First-principles data

1. CuP4S3Br (P-1): HSE06 computed layer band gap 2.95 eV
2. Ba2TiSi2O8 (P4bm), N on O's site, site 2b at 0.5 0 0.37: r²SCAN with HSE06 band edges unpaired electrons (charge +1) 2, unpaired electrons (charge 0) 1, unpaired electrons (charge -1) 0.00
3. Ca4GeP4 (P42/nmc), interstitial Ge, in the growth that favours it most: r²SCAN with HSE06 band edges (remark: further charges may be stable) formation energy with Fermi level at valence band top (charge +4) 0.15 eV, formation energy with Fermi level at valence band top (charge +3) 0.47 eV, formation energy with Fermi level at valence band top (charge +2) 1.04 eV, formation energy with Fermi level at valence band top (charge +1) 1.74 eV, formation energy with Fermi level at valence band top (charge 0) 2.52 eV
4. (10-10) NiAs-type TiSe surface, outermost layer Se, subsurface 2 Ti: r2SCAN outer atoms move out from slab middle (Se) 0.06 Å
5. zinc blende InP, tin hopping between interstitial positions, q = 0: CCSD(T) embedded in RPA+ migration barrier (in all three dimensions) 0.78 eV
6. BaIr0.75Rh0.25In2 (Cmcm, orthorhombic), chemically disordered alloy: r2SCAN volume 26.3 Å³ per atom
7. Na2(NH3)2B12H12 (P-3m1), (01-11) surface, ending in half a plane of H over half a plane of H and H2B, from the bulk band edges: r²SCAN+rVV10 ionization potential 7.37 eV
8. (100) YB2C surface (Pbam, orthorhombic), outermost layer C, subsurface B: r2SCAN outer atoms move out from slab middle (C) -0.31 Å